Simulation summary

YScAlInN4 in Cm, -1.2% uniaxial strain along [001] by PBE => mean electron mass 0.43 electron masses
YAl4N5 in I4/m by PBEsol => mean electron mass 0.39 electron masses
monoclinic GeSi2O6 in C2, No. 5 by PBE => mean electron mass 0.53 electron masses
tetragonal PbTi2SnO6 in P4/mmm, No. 123 by LDA (remark: doubtful) => mean electron mass 0.65 electron masses
tetragonal Sr2CaZr3O9 in P4/mmm, No. 123, at p = 4.5 GPa by PBE => mean electron mass 0.48 electron masses
orthorhombic Ba3ZrTi2O9 in Pmm2, No. 25, ε_[001] = -1%, uniaxial by PBEsol => mean electron mass 0.71 electron masses
orthorhombic GeF2 (germanium difluoride) in Pnma, No. 62, under biaxial strain of +1.5% in the (001) plane, other dimensions fixed by LDA => mean electron mass 1.04 electron masses
monoclinic ordered In0.5Ga0.5S0.5Te0.5 in Pm, No. 6 by PBE (remark: doubtful: the k-points may have missed a band edge, or a crossing of bands) => mean electron mass 0.36 electron masses
GeTi3O8 in R3m by PBEsol => mean electron mass 1.27 electron masses
orthorhombic Sn3ZnO4 in Amm2, No. 38 by PBE => mean electron mass 0.37 electron masses
orthorhombic HgTiO3 (mercury titanate) in Imma, No. 74 by LDA => mean electron mass 0.44 electron masses
rhombohedral SrSnS3 in R3m, No. 160 by LDA => mean electron mass 0.25 electron masses
orthorhombic GaSBr in Pmmn, No. 59 by r²SCAN (remark: doubtful) => mean electron mass 0.46 electron masses
trigonal ZrSn2SiO8 in P3m1, No. 156 by PBEsol => mean electron mass 0.74 electron masses
rhombohedral LaScAl2O6 in R32, No. 155 by PBEsol => mean electron mass 2.06 electron masses
Mg5ZnSe6 in Cmmm by PBE (remark: doubtful) => mean electron mass 0.21 electron masses
Pb2TiSnO6 in Fm-3m, +2% uniaxial strain along [110], other dimensions held by PBE => mean electron mass 0.31 electron masses
Cs4HgCdTe2 in R-3m, -1% biaxial strain in the (0001) plane by PBE => mean electron mass 0.33 electron masses
rhombohedral ordered Mg0.5Zn0.5O in R3m, No. 160, -1.5% (10-10) biaxial strain by r²SCAN => mean electron mass 0.28 electron masses
trigonal In3PAs2 in P3m1, No. 156 by rSCAN => mean electron mass 0.02 electron masses
YScAlN3 in Imm2 by r²SCAN (remark: doubtful) => mean electron mass 0.33 electron masses
tetragonal MgSnZn2O4 in P-42m, No. 111, at p = 4 GPa by PBE (remark: doubtful) => mean electron mass 0.41 electron masses
Nb2S5 in Pbam by rSCAN => mean electron mass 0.38 electron masses
triclinic H12CuSnN2O6 in P-1, No. 2 by r2SCAN+D3(BJ) (remark: doubtful) => mean electron mass 3.58 electron masses